r²SCAN predicts that Rh₂NiAl₄ (R-3m, no. 166) has a unit-cell edge length a of 4.142 Å, a c-axis lattice parameter of 20.00 Å, a ρ of 6.244 g/cc, a mean nearest-neighbour (NN) spacing of 2.496 Å, a distance from aluminum to the closest atom in its first coordination shell of 2.460 Å and a d_max from Al to its first coordination shell of 3.088 Å.

r²SCAN predicts that Hf₂N₂O (C2/m, no. 12) (-1% equibiaxial strain in (001)) has a unit-cell edge length a of 13.46 Å, a unit cell dimension b of 3.207 Å, a c-axis lattice parameter of 8.174 Å, a ρ of 11.50 g/cc, a mean nearest-neighbour (NN) spacing of 2.107 Å and a distance from hafnium to the closest atom in its first coordination shell of 2.039 Å.

r²SCAN predicts that Al₃As₂Sb (Immm, no. 71) has a unit-cell edge length a of 3.720 Å, a unit cell dimension b of 5.453 Å, a c-axis lattice parameter of 11.82 Å, a ρ of 4.885 g/cc and a mean nearest-neighbour (NN) spacing of 2.600 Å.

r²SCAN gives Nb₅Ni₂ (I4/mmm, no. 139) (external pressure of 8 GPa) a unit-cell edge length a of 3.183 Å, a c-axis lattice parameter of 21.16 Å, a ρ of 9.017 g/cc, a mean nearest-neighbour (NN) spacing of 2.664 Å, a distance from nickel to the closest atom in its first coordination shell of 2.574 Å and a d_max from Ni to its first coordination shell of 2.600 Å.